With PET-OMat-S+D3(BJ) (machine-learned potential), we obtain for PbCd3Se4 in Cm (+2.4% biaxial strain in the (100) plane) an energy relative to the unstrained cell of 5.864 meV/atom and a mean in-plane stress, positive in tension of 1.283 GPa.
Calculations on Ga2PSb in P-4m2 (on the lattice of In2PSb) with PBEsol+D3(BJ) (remark: without LO-TO splitting) yield a highest zone-center phonon frequency of 260 cm-1.
Calculations on the Pd-Pb compound PdPb$_{4}$ in Ccce (+1% uniaxial strain along [010], other dimensions held) with MACE-MPA-0 (machine-learned potential) yield an energy relative to the unstrained cell of 0.418 meV/atom and a uniaxial stress, positive in tension of 0.462 GPa.
With GLLB-SC, we obtain for GeSi$_{2}$N$_{4}$ in Cc (-1% biaxial strain in the (001) plane) a calculated band gap of 5.17 eV.